[DFT-PBEsol] Mg₃AlB₈ in P6/mmm, no. 191: formation energy = -0.15 eV per atom
[DFT-HSE06] LaAlS₃ in R3̄c, no. 167, +1.5% uniaxial deformation along [11̄00] (remark: doubtful: the cells may differ in a second way, such as a distortion that only some of them made, so their differences needn't come from the stated change): calculated band gap = 2.18 eV
[DFT-PBEsol] Pt₃Ni₃Cd₂ in Pmmm, no. 47, spin-restricted: lattice constant a = 3.760 Å, lattice constant b = 3.920 Å, lattice constant c = 7.681 Å, density = 14.46 g/cm³, mean distance to the nearest neighbour = 2.669 Å
[MACE-MPA-0 (machine-learned potential)] CuAg₄Zn₄ in I4/mmm, no. 139 (remark: without LO-TO splitting): highest zone-center phonon = 160 cm⁻¹
[DFT-PBEsol] Zr2Mo3WO16 in P1, +1% biaxial strain in the (001) plane, other dimensions held: energy relative to the unstrained cell = 1.593 meV/atom, mean in-plane stress, positive in tension = 2.419 GPa
[MS-B86bl] V4N3 in I4/mmm: volume = 9.5 Å³ per atom
[DFT-r2SCAN] Hf₇AlC₂N₂ in Pmm2, no. 25, +3% biaxial strain in (001), no Poisson relaxation: calculated band gap = 0.00 eV
[r²SCAN+D3(BJ)] C₂₆H₃₄N₄ in P1̄, no. 2, P = 2 GPa: hole mass (harmonic mean over directions) = 1.254 m_e
[DFT (LDA)] La₂Co₂Si in R3̄m, no. 166: volume = 22.0 Å³ per atom
[SCAN+rVV10] ScPdGa in Pnma, no. 62: volume = 16.9 Å³ per atom
[DFT-PBEsol] NpN in P63mc: lowest optical phonon at the zone centre (negative if imaginary) = 45.36 cm⁻¹
[PET-MAD-S 1.6 (machine-learned potential)] Cu₂CdGeSe₂Te₂ in P1, no. 1, P1 chemical order, 67% hetero-pairs: volume = 25.9 Å³ per atom